When an In atom (bonded to 5 O; 3.45 Å from the defect) at interstitial H (charge +1; as a hydroxyl; nearest metals Ga at 2.3 Å, Ga at 2.5 Å, In at 3.2 Å, Ga at 3.4 Å and In at 3.5 Å) in amorphous InGaZnO4 quenched at 270 K/ps is calculated with LAK on r2SCAN geometries (remark: such values missed their lab check, which had only other elements; a learned potential made the glass; includes a lasting rearrangement of the glass), the ¹¹⁵In NQCC (C_Q) is 72 MHz.